At the HSE06 on r2SCAN+rVV10 geometries level, a free-standing (110) slab of monoclinic (P21/c) Hf₀.₅Zr₀.₅O₂ with 8 cation layers (alternating Hf/Zr planes, under +3% in-plane biaxial strain, no adsorbates) (remark: not checked against measurements; the k-mesh can miss a band edge) shows an electron affinity from the bulk CBM, averaged over both surfaces of 1.34 eV. According to HSE06 on r2SCAN+rVV10 geometries, a free-standing (010) film of 6 cation layers cut from non-polar orthorhombic (Pbcn) HfO2 (indexed on a 4.9 × 5.7 × 5.2 Å cell, bare) (remark: not checked against measurements; the k-mesh can miss a band edge) has an electron affinity from the bulk CBM, averaged over both surfaces of 2.06 eV. At the r2SCAN+rVV10 level, a free-standing (010) slab of monoclinic (P21/c) ZrO₂ with 7 cation layers (without adsorbed species) (remark: not checked against measurements; the k-mesh can miss a band edge) shows an electron affinity from the bulk CBM, averaged over both surfaces of 3.94 eV.